Computed values

Formula	Space group	Case	Method	Remark	Result	experiment
silver thallium selenide AgTlSe2	R-3m, No. 166	+2.4% isotropic strain within the (11-20) plane	HISS	doubtful: the cells may differ in a second way, such as a distortion that only some of them made, so their differences needn't come from the stated change	calculated energy band gap 0.50 eV	unstrained AgTlSe2 (phase not stated): band gap = 0.7 eV
W-Pt-Ag compound WPtAg	P4/nmm, No. 129	-	HSE06	-	electronic density of states near the Fermi level (within about 0.2 eV) 0.328 states/eV per atom; Hill-averaged shear modulus G_H 69.44 GPa; VRH-averaged elastic modulus E 185.7 GPa; elastic stiffness constant C11 392.1 GPa; elastic stiffness constant C12 103.6 GPa; elastic stiffness constant C13 121.7 GPa	-